First-principles data

At the ωB97M-V//ωB97X-D3(BJ) level, the gas-phase dissociation Mo(CO)4(NMe3)⁺ (rearranged) → Mo(CO)3(NMe3)⁺ + CO (remark: not checked against measurements; far from the other functionals) shows a dissociation energy at 0 K of 1.22 eV.
At the ωB97M-V//ωB97X-D3(BJ) level, OH⁺ formation by elimination of neutral CH2 from gas-phase CH2OH⁺ (parent molecule: hydroxymethyl radical) (remark: not checked against measurements) shows a dissociation energy at 0 K of 10.06 eV.
At the ωB97M-V//ωB97X-D3(BJ) level, the gas-phase dissociation GaCl3(SMe2)⁻ (in loosely held pieces) → GaCl2(SMe2) + Cl⁻ (remark: not checked against measurements) shows a dissociation energy at 0 K of 1.92 eV.
According to ωB97M-V//ωB97X-D3(BJ), the gas-phase dissociation La(OH)2⁻ → La(OH)⁻ + OH (remark: not checked against measurements) has a dissociation energy at 0 K of 5.37 eV.